Crystal; System; Functional; Remark; Mean defect-induced chemical shift of the carbon 1s binding energy (initial state, 2 atoms, lower-valued of 2 environments at 3.1 Å from the defect centre) [eV]; Defect-induced C 1s XPS binding energy shift in the initial-state approximation, averaged over the 3 atoms forming the higher-valued of 2 sets located 3.1 Å from the center of the defect [eV]; Defect-induced C 1s core-level binding-energy shift without final-state effects, for an individual atom 3.2 Å from the defect centre [eV]; Defect-induced Si 2p core-level binding energy shift (initial-state approximation, mean of 3 atoms at 3.5 Å from the defect centre) [eV]; Defect-induced Si 2p core-level binding-energy shift without final-state effects, for an individual atom 3.6 Å from the defect centre [eV]
SiO2 on 4H-SiC(1-100); "C dangling bond (backed by three Si) (charge -1; 0.2 Å into the 4H-SiC from the interface; nearest its centre are C at 0.0 Å, Si at 1.8 Å and Si at 1.8 Å) in a stack"; PBEsol on HSE06 geometries; "atoms' shifts narrowly missed their lab check; one small model of the interface"; -0.62; -0.56; -0.58; -0.49; -0.49